{"formula": "Hg₃AsSe₄I", "sg": "No. 186", "case": "at a pressure of 1.5 GPa", "xc": "PBEsol", "change in volume [%]": -5.905}